With BEEF-vdW, we obtain for a (001)-oriented surface of Nb6Mo5Cu (Immm) (film thickness 13.5 Å) (remark: doubtful: it includes the strain energy of another functional's geometry) a surface energy of 2.74 J/m².
Calculations on the (100) surface of AuZn5 (P21/m) (7.7 Å film) with vdW-DF3-opt2 (remark: doubtful: it includes the strain energy of another functional's geometry) yield a surface energy of 1.10 J/m².